Calculated properties

Task: estimate the PET-OMAD-S (machine-learned potential) result for Ti3Zn (space group Pm-3n, no. 223) (remark: without LO-TO splitting).
Answer: highest-frequency Γ mode without LO–TO splitting 273 cm^-1

Q: What does SevenNet-l3i5 (machine-learned potential) give for Ru4Zn2GaGe (space group P4/mmm, no. 123) (remark: without LO-TO splitting)?
A: The highest-frequency Γ mode without LO–TO splitting is 222 cm^-1.

Q: What does DFT-PBEsol give for A15 elemental iron (biaxially strained by +1.2% in the (001) plane) (remark: without LO-TO splitting)?
A: The highest-frequency Γ mode without LO–TO splitting is 369 cm^-1.

Measurements on unstrained ZrO2 (monoclinic, P21/c) find a highest zone-centre phonon of 757 cm⁻¹ (highest Raman-active mode, Raman spectroscopy).
Q: What does DFT (r2SCAN) give for monoclinic zirconium(IV) oxide (-3.6% strain applied along the [010] axis) (remark: without LO-TO splitting)?
A: The highest-frequency Γ mode without LO–TO splitting is 764 cm^-1.

Task: estimate the PET-OMAD-S (machine-learned potential) result for half-Heusler ScPdBi (remark: without LO-TO splitting).
Answer: highest-frequency Γ mode without LO–TO splitting 199 cm^-1

Q: What does SevenNet-l3i5 (machine-learned potential) give for EuNiGe3 (space group I4mm, no. 107) (remark: without LO-TO splitting)?
A: The highest-frequency Γ mode without LO–TO splitting is 257 cm^-1.

Task: estimate the DFT (r2SCAN) result for Ag3TiF7 (space group R3m, no. 160) (-1% strain applied along the [11-20] axis) (remark: without LO-TO splitting).
Answer: highest-frequency Γ mode without LO–TO splitting 548 cm^-1

Q: What does WC give for Rb2AlF6 (space group P-3m1, no. 164) (remark: without LO-TO splitting)?
A: The highest-frequency Γ mode without LO–TO splitting is 565 cm^-1.

Task: estimate the PET-OMat-S (machine-learned potential) result for AlNi2Cu3 (space group P6/mmm, no. 191) (remark: without LO-TO splitting).
Answer: highest-frequency Γ mode without LO–TO splitting 406 cm^-1

Q: What does hybrid DFT (HSE06) give for MgTiCuZn (space group F-43m, no. 216) (external pressure of 10 GPa) (remark: without LO-TO splitting)?
A: The highest-frequency Γ mode without LO–TO splitting is 324 cm^-1.

Task: estimate the DFT-PBEsol result for Ga2Al5As7 (space group R3m, no. 160) (remark: without LO-TO splitting).
Answer: highest-frequency Γ mode without LO–TO splitting 383 cm^-1

Q: What does PET-OMat-S (machine-learned potential) give for Al4P3As (space group Amm2, no. 38) (remark: without LO-TO splitting)?
A: The highest-frequency Γ mode without LO–TO splitting is 418 cm^-1.

Q: What does PET-OMat-S+D3(BJ) (machine-learned potential) give for SnSi7C8 (space group R3m, no. 160) (remark: without LO-TO splitting)?
A: The highest-frequency Γ mode without LO–TO splitting is 929 cm^-1.

Task: estimate the DFT-PBEsol result for In2Al3P4Sb (space group R3m) (+2% biaxial strain in the (11-20) plane) (remark: without LO-TO splitting).
Answer: highest-frequency Γ mode without LO–TO splitting 422 cm^-1

Q: What does DFT-PBEsol give for Mg6SnAl (space group P4/mmm, no. 123) (remark: without LO-TO splitting)?
A: The highest-frequency Γ mode without LO–TO splitting is 257 cm^-1.

Q: What does DFT-PBEsol give for Mg3ZrIr4 (space group Im-3m, no. 229) (remark: without LO-TO splitting)?
A: The highest-frequency Γ mode without LO–TO splitting is 340 cm^-1.

Q: What does DFT-PBEsol give for AlVO4 (aluminium orthovanadate) (space group Fd-3m, no. 227) (remark: without LO-TO splitting)?
A: The highest-frequency Γ mode without LO–TO splitting is 974 cm^-1.

Q: What does hybrid DFT (HSE06) give for Cs5AgCl4 (space group I4/mmm) (-1.6% uniaxial strain along [001]) (remark: without LO-TO splitting)?
A: The highest-frequency Γ mode without LO–TO splitting is 139 cm^-1.

Q: What does MACE-MPA-0 (machine-learned potential) give for ScAgZnAl (space group F-43m, no. 216) (biaxially strained by +2% in the (001) plane) (remark: without LO-TO splitting)?
A: The highest-frequency Γ mode without LO–TO splitting is 235 cm^-1.

Task: estimate the hybrid DFT (HSE06) result for NaLiAu2F8 (space group C2/m, no. 12) (biaxially strained by +1.2% in the (001) plane) (remark: without LO-TO splitting).
Answer: highest-frequency Γ mode without LO–TO splitting 616 cm^-1

Q: What does DFT (r2SCAN) give for MgRhZn (space group Amm2, no. 38) ((100)-plane biaxial strain: +3%, cell clamped out of plane) (remark: without LO-TO splitting)?
A: The highest-frequency Γ mode without LO–TO splitting is 315 cm^-1.

Q: What does SevenNet-0 (machine-learned potential) give for PdIn (space group P6_3/mmc, no. 194) (using the AuIn cell parameters) (remark: without LO-TO splitting)?
A: The highest-frequency Γ mode without LO–TO splitting is 144 cm^-1.

Task: estimate the DFT (r2SCAN) result for ScPdNi4 (space group F-43m, no. 216) (-3% strain applied along the [110] axis) (remark: without LO-TO splitting).
Answer: highest-frequency Γ mode without LO–TO splitting 381 cm^-1

Q: What does DFT-PBEsol give for Rb2Cs2OBr2 (space group I4/mmm, no. 139) (remark: without LO-TO splitting)?
A: The highest-frequency Γ mode without LO–TO splitting is 232 cm^-1.